Simulation summary

Compound	System	Theory	Remark	Result
bare Mo(110) versus bare amorphous Al2O3	initial uptake of MoOCl4 with no inhibitor, P_prec = 10 Pa	transition-state theory on rev-vdW-DF2//r2SCAN+rVV10 (no better than guessing on published processes)	this method missed its lab check on sticking probabilities; first steps on ideal surfaces, not a film's selectivity; one patch of a glass that a learned potential made; this approach missed its lab check on selectivity; uptake on Mo(110) may be too high	log10 of the uptake rate on Mo(110) over that on bare Al2O3 (250 °C) 0.0; log10 of the uptake rate on Mo(110) over that on bare Al2O3 (400 °C) 0.0; log10 of the uptake rate on Mo(110) over that on bare Al2O3 (550 °C) 0.7
electron-induced dipolar dissociation of gaseous WCl2Br2 into Cl⁻ and WClBr2⁺	-	B2GP-PLYP-D3(BJ)//ωB97X-D3(BJ)	not checked against measurements; a ground state's spin is unsure	thermochemical threshold E_th(0 K) 8.38 eV
aqueous conversion of [Ce(NH3)(OH)(H2O)6]²⁺ (distorted square antiprismatic, doublet) to [Ce(NH3)(OH)(H2O)5]²⁺ (pentagonal bipyramidal, doublet)	balancing H2O in the liquid state	ωB97M-V/SMD//B3LYP-D4 with no outer waters	not checked against measurements	change in standard Gibbs free energy at 25 °C 3.0 kJ/mol
ferroelectric Pca2_1 Hf0.5Zr0.5O2(001) film sandwiched between Ru(0001) electrodes under short-circuit conditions	8 cation planes thick, ordered alloy, hcp Ru strained to fit the film, abrupt single-domain model, polarization counted from cubic fluorite, polarized from bottom to top, with one O vacancy in the outermost layer at the bottom interface, one per 79 Å², neutral cell, planes counted from the interface that the polarization points away from	r2SCAN+rVV10	not checked against measurements; the electrode is strained by up to 5.9%	DOS at the Fermi level in cation layer 7 0.0063 per eV per cation; DOS at the Fermi level in cation layer 8 0.15 per eV per cation